First-principles data

| formula | system | functional | remark | thermochemical threshold at 0 K [eV] |
|---|---|---|---|---|
| gas-phase dissociative ionization e⁻ + TaMeCl4 → TaCl4 + CH3⁺ + 2 e⁻ | - | CCSD(T)//ωB97X-D3(BJ) | not checked against measurements | 12.14 |
| gas-phase dissociative ionization e⁻ + Zr(GeH3)(NMe2)3 → Zr(NMe2)3⁺ + GeH3 + 2 e⁻ | - | B2GP-PLYP-D3(BJ)//ωB97X-D3(BJ) | not checked against measurements | 8.15 |
| gas-phase ion-pair formation e⁻ + ScH(tBu)2 → ScH(tBu)⁺ + tBu⁻ + e⁻ | - | B2GP-PLYP-D3(BJ)//ωB97X-D3(BJ) | not checked against measurements | 8.37 |
| gas-phase reaction e + TaF4(NCO) → TaF3(NCO) + F⁺ + 2e | - | CCSD(T)//ωB97X-D3(BJ) | not checked against measurements | 23.28 |
| electron-impact ion-pair formation from gas-phase WF5(NiPr2) giving WF4(NiPr2)⁺ and F⁻ | - | r²SCAN-D4//ωB97X-D3(BJ) | not checked against measurements | 8.48 |
| gas-phase dissociative ionization e⁻ + YCp2H → YCp2⁺ + H + 2 e⁻ | - | B2GP-PLYP-D3(BJ)//ωB97X-D3(BJ) | not checked against measurements | 7.85 |
| gas-phase dissociative ionization e⁻ + YCp2H → YCpH⁺ + Cp + 2 e⁻ | - | PBE0-D3(BJ)//ωB97X-D3(BJ) | not checked against measurements | 9.88 |
| the gas-phase dissociative ionization e⁻ + SiMe3(hfac) → SiMe2(hfac)⁺ + CH3 + 2 e⁻ | hfac: hexafluoroacetylacetonato | ωB97M-V//ωB97X-D3(BJ) | not checked against measurements | 8.60 |
| gas-phase dissociative ionization e⁻ + LaCl2(OiPr) → LaCl2 + OiPr⁺ (rearranged) + 2 e⁻ | - | CCSD(T)//ωB97X-D3(BJ) | not checked against measurements | 10.84 |
| gas-phase ion-pair formation e⁻ + SbCl2(OiPr) → SbCl(OiPr)⁺ + Cl⁻ + e⁻ | - | r²SCAN-D4//ωB97X-D3(BJ) | not checked against measurements | 7.41 |
| gas-phase electron-impact dissociative ionization of BF3·py to BF3⁺ + neutral pyridine, with 2 electrons outgoing | py: pyridine | CCSD(T)//ωB97X-D3(BJ) | not checked against measurements | 16.63 |
| the gas-phase dissociative electron attachment e⁻ + NbCl4(NHtBu) → NbCl4 + NHtBu⁻ | - | PBE0-D3(BJ)//ωB97X-D3(BJ) | not checked against measurements | 1.99 |
| pyridine⁺ + Mo(CO)5 + 2 e⁻ channel of gas-phase electron-impact ionization of Mo(CO)5(py) | py: pyridine | B2GP-PLYP-D3(BJ)//ωB97X-D3(BJ) | not checked against measurements | 10.72 |
| electron-impact ion-pair formation from the gas-phase Ru(CO)4–pyridine adduct, giving Ru(CO)4⁻ and the pyridine radical cation with the electron scattered | py: pyridine | ωB97M-V//ωB97X-D3(BJ) | not checked against measurements | 8.45 |
| gas-phase dissociative ionization e⁻ + ScH(OiPr)2 → Sc(OiPr)2 + H⁺ + 2 e⁻ | - | r²SCAN-D4//ωB97X-D3(BJ) | not checked against measurements | 16.55 |
| gas-phase dissociative ionization e⁻ + NiMe2(cod) → NiMe(cod) + CH3⁺ + 2 e⁻ | cod: 1,5-cyclooctadiene | PBE0-D3(BJ)//ωB97X-D3(BJ) | not checked against measurements | 11.64 |
| gas-phase dissociative ionization e⁻ + Sc(iPr)Cl2 → Sc(iPr)Cl⁺ + Cl + 2 e⁻ | - | r²SCAN-D4//ωB97X-D3(BJ) | not checked against measurements | 11.13 |
| gas-phase dissociative electron attachment e⁻ + Fe(allyl)2 → Fe(allyl) + allyl⁻ | - | CCSD(T)//ωB97X-D3(BJ) | not checked against measurements; some of this molecule's thresholds have a large triples correction; a ground state's spin is unsure | 2.99 |
| the gas-phase dissociative electron attachment e⁻ + Zn(SiCl3)Cl → Zn(SiCl3)⁻ + Cl | - | CCSD(T)//ωB97X-D3(BJ) | not checked against measurements | 2.11 |
| gas-phase dissociative ionization e⁻ + SnH(NMe2)2 → Sn(NMe2)2 + H⁺ + 2 e⁻ | - | CCSD(T)//ωB97X-D3(BJ) | not checked against measurements | 14.71 |
| gas-phase dissociative ionization e⁻ + AsH(OiPr)2 → AsH(OiPr) + OiPr⁺ (rearranged) + 2 e⁻ | - | CCSD(T)//ωB97X-D3(BJ) | not checked against measurements | 8.94 |
| gas-phase dissociative electron attachment e⁻ + YH(NEtMe)2 → YH(NEtMe) + NEtMe⁻ | - | ωB97M-V//ωB97X-D3(BJ) | not checked against measurements | 3.14 |
| gas-phase dissociative ionization e⁻ + TeCl(OtBu) → TeCl + OtBu⁺ (rearranged) + 2 e⁻ | - | CCSD(T)//ωB97X-D3(BJ) | not checked against measurements | 8.35 |
| gas-phase dissociative ionization e⁻ + AsMe2(NEt2) → AsMe(NEt2)⁺ + CH3 + 2 e⁻ | - | B2GP-PLYP-D3(BJ)//ωB97X-D3(BJ) | not checked against measurements | 8.62 |
| electron-impact ion-pair formation from gas-phase BCl2(NC4H8) yielding BCl2⁻ and rearranged NC4H8⁺ | ligand: pyrrolidino | B2GP-PLYP-D3(BJ)//ωB97X-D3(BJ) | not checked against measurements | 9.35 |
| the gas-phase dissociative ionization e⁻ + PCl2(NEt2) → PCl2 + NEt2⁺ (rearranged) + 2 e⁻ | - | CCSD(T)//ωB97X-D3(BJ) | not checked against measurements | 8.27 |
| the gas-phase dissociative ionization e⁻ + TeMe(NiPr2) → TeMe⁺ + NiPr2 + 2 e⁻ | - | CCSD(T)//ωB97X-D3(BJ) | not checked against measurements | 10.06 |
| the gas-phase dissociative ionization e⁻ + YH(OiPr)2 → Y(OiPr)2⁺ + H + 2 e⁻ | - | B2GP-PLYP-D3(BJ)//ωB97X-D3(BJ) | not checked against measurements | 8.13 |
| gas-phase dissociative electron attachment e⁻ + ZrCl2(NEtMe) → ZrCl(NEtMe)⁻ + Cl | - | CCSD(T)//ωB97X-D3(BJ) | not checked against measurements | 4.48 |
| dissociative ionization of gaseous La(OAc)3 by electron impact to give La(OAc)2, rearranged OAc⁺ and 2 outgoing electrons | - | B2GP-PLYP-D3(BJ)//ωB97X-D3(BJ) | not checked against measurements | 13.65 |
| e⁻ + SnH3(bis(trimethylsilyl)amide) → SnH3 + rearranged bis(trimethylsilyl)amide⁺ + 2 e⁻ in the gas phase | hmds: bis(trimethylsilyl)amido | ωB97M-V//ωB97X-D3(BJ) | not checked against measurements | 8.98 |
| the gas-phase dissociative ionization e⁻ + Hf(OMe)4(PMe3) → Hf(OMe)4⁺ + PMe3 + 2 e⁻ | - | B2GP-PLYP-D3(BJ)//ωB97X-D3(BJ) | not checked against measurements | 9.77 |